Computed values

crystal & symmetry & theory & wavelength (dip in reflectance) [nm] & reflectance (dip in reflectance) [%] \\
\hline
SrZn2Ge2 & I4/mmm & r2SCAN & 450 & 46 \\
Heusler Cu2TiIn & Fm-3m & r2SCAN & 520 & 34 \\
Mg-Ir-Au compound Mg$_{8}$Ir$_{2}$Au & C2/m, No. 12 & r2SCAN & 520 & 56 \\
Ti-Rh-Au compound Ti$_{3}$Rh$_{4}$Au & P4/mmm, No. 123 & r2SCAN & 530 & 56 \\
strontium palladium zinc arsenide Sr$_{2}$Pd$_{4}$ZnAs$_{3}$ & P-4m2, No. 115 & r2SCAN & 410 & 28 \\
Ba-Mg-Pd compound Ba$_{3}$Mg$_{4}$Pd$_{4}$ & Immm, No. 71 & r2SCAN & 460 & 45 \\
Sr-La-Pt compound Sr$_{3}$LaPt$_{8}$ & R3m, No. 160 & r2SCAN & 460 & 44 \\
Y$_{6}$PtSe$_{3}$S$_{2}$ & C2/m, No. 12 & r2SCAN & 410 & 14 \\